Simulation summary

According to PBEsol, PtIrBa2O6 [No. 225] (remark: doubtful) has a mean distance from the Pt site to its 6 nearest neighbours of 2.046 Å. At the r²SCAN+D3(BJ) level, Pt2HfS6 [No. 12] shows a mean distance from the Pt site to its 6 nearest neighbours of 2.399 Å. At the r²SCAN level, Pb3Pt3STe5 [No. 8] shows a mean distance from the Pt site to its 6 nearest neighbours of 2.804 Å. At the r²SCAN+D3(BJ) level, PtWTaS6 [No. 8] shows a mean distance from the Pt site to its 6 nearest neighbours of 2.440 Å. At the r²SCAN level, Zr4Pt4SiGe3 [Pm] shows a mean distance from the Pt site to its 6 nearest neighbours of 2.682 Å.